Computed values

With HISS, we obtain for an interstitial O2 molecule in amorphous In-Ga-Zn oxide (In:Ga:Zn = 5:1:6) (at a site beside a void where it rests at charge 0 as a triplet O2 molecule, with O bonded to In at 2.64 Å, and O bonded to Zn at 2.29 Å, Zn at 2.38 Å) (remark: a learned potential made the glass; not checked against measurements, and a related check on crystals missed; one site in one model; includes a lasting rearrangement of the glass) an E_c − ε(0/-2) of 1.36 eV, an E_c − ε(0/-1) of 1.37 eV and an E_c − ε(-1/-2) of 1.34 eV. Calculations on a peroxide defect formed by hole self-trapping (charge state +2) in a-InGaZnO4 (average over sites at the VBM) with DD-PBE0 (remark: a learned potential made the glass; not checked against measurements, and a related check on crystals missed) yield an E_c − ε(+2/0) of 2.10 eV and an ε(+2/0) − E_v of 1.33 eV. Calculations on an O-O dimer formed by self-trapped holes (peroxide, defect charge +2) in an amorphous oxide with cation ratio In:Ga:Zn = 4:2:3 (residing within a few Å of an O atom with states at the top of the valence band, original first shell: 2 Zn at 1.93 and 2.02 Å, 1 In at 2.06 Å) with DD-PBE0 (remark: a learned potential made the glass; not checked against measurements, and a related check on crystals missed; one site in one model) yield an E_c − ε(+2/0) of 1.81 eV and an ε(+2/0) − E_v of 1.29 eV. Calculations on N on O's site in amorphous In-Ga oxide (In:Ga = 2:1) (at an O site originally bonded to In at 2.12 Å, In at 2.15 Å, In at 2.24 Å, In at 2.26 Å) with HSE06 (remark: a learned potential made the glass; not checked against measurements, and a related check on crystals missed; the RPA puts such levels lower in energy; one site in one model) yield an E_c − ε(+1/-1) of 0.35 eV.